r2SCAN on r2SCAN+rVV10 geometries predicts that AlN(10-10), with one OH on each top Al and one H on each top N (remark: the surface is metastable, as it has a lower form) has an out-of-plane ε∞ in the middle of a thin slab of 4.1.

r2SCAN on r2SCAN+rVV10 geometries predicts that CH3–Si(111) with 100% coverage of the atop sites has an out-of-plane ε∞ in the middle of a thin slab of 10.5.

r2SCAN on r2SCAN+rVV10 geometries predicts that amorphous SiO2 with 2.1 OSiMe3 and 2.1 OH per nm² (remark: one small patch, and a learned potential made the glass; the surface is metastable, as it has a lower form) has an out-of-plane ε∞ in the middle of a thin slab of 2.3.